First-principles data

diffusion of the pair of substitutional Si and a vacancy on Ru sites along the Σ5 (210)[001] symmetric tilt grain boundary in CsCl-type RuAl
functional: RPBE
remark: not checked against measurements; a path might leave an antisite behind
activation energy for migration along [1$\bar{2}$0]: 5.12 eV
minimum migration barrier over directions, relative to the bulk value: -0.16 eV
migration barrier in the easiest direction minus the bulk's, plus the segregation energy: -2.90 eV